First-principles data

KZnSb (P6̄m2), neutral zinc vacancy, 24-atom cell, from the pure elements by PET-OMat-S (machine-learned potential) → formation enthalpy 1.20 eV
Si₂Se, neutral silicon-on-selenium antisite in a sheet, 24-atom cell, Se-rich by DFT (r2SCAN) → formation enthalpy 2.59 eV
Ti₆Ge₂Si (P31m), neutral titanium-on-germanium antisite, 54-atom cell, from the pure elements by MS-B86bl (remark: doubtful: it includes the strain energy of another functional's geometry) → formation enthalpy 3.30 eV
Zr₂Pt₃PdSi₄ (P4̄m2), neutral palladium self-interstitial, 40-atom cell, from the pure elements by hybrid DFT (HSE06) (remark: doubtful: it includes the strain energy of another functional's geometry) → formation enthalpy 1.98 eV